Simulation summary

interstitial O at the θ-CuAl$_{2}$ (112)[1$\bar{1}$0] symmetric tilt grain boundary, solute coverage of 1.21 nm⁻²
functional: DFT (r2SCAN)
remark: not checked against measurements; may include another fault beside the boundary; a lower structure may exist
segregation energy at the most favorable site relative to the corresponding bulk CuAl$_{2}$ site, negative if segregating: -0.20 eV